Calculated properties

ordered Hf1.5Ti1.5Ir (R32); OFR2 (remark: doubtful: it includes the strain energy of another functional's geometry); formation energy: -0.51 eV per atom
Mo2Mn (I4/mmm); MACE-MPA-0 (machine-learned potential) (remark: not the ground state); formation energy: 0.12 eV per atom
WAlS4 (Cmmm); PBEsol; volume: 18.6 Å³ per atom
K2N2Cl (C2/m), +2.25% [100] uniaxial strain, lateral dimensions fixed; PBEsol; density of states within about 0.2 eV of the Fermi level: 0.551 states/eV per atom; energy relative to the unstrained cell: 1.128 meV/atom; uniaxial stress, positive in tension: 0.793 GPa
MoAl8 (I4/mmm); HSE06; calculated band gap: 0.00 eV
Cu4PtAl5 (P4/mmm); SOGGA11; formation energy: -0.33 eV per atom
CrMn2AuN (P4/mmm); PET-OMat-S (machine-learned potential); bulk modulus: 136 GPa
RbReO4 (I41/a), +3% biaxial strain in the (100) plane; r2SCAN (remark: without LO-TO splitting); highest zone-center phonon frequency: 997 cm⁻¹
Ge3Si (P21/m), +2% biaxial strain in the (001) plane; CHGNet 0.3.0 (machine-learned potential); energy relative to the unstrained cell: 1.816 meV/atom; mean in-plane stress, positive in tension: 0.671 GPa
SrCuMnGe2 (I-4m2); r2SCAN; longitudinal speed of sound in a polycrystal: 4.795 km/s; transverse speed of sound in a polycrystal: 2.869 km/s; elastic Debye temperature: 351.6 K
delafossite AgInO2 (R-3m), sheared by +2.4% between the [11-20] and [0001] axes; BLYP+D3; mean electron effective mass: 0.28 electron masses
InGa2Te3 (C2/m); optPBE-vdW; calculated smallest direct gap: 0.715 eV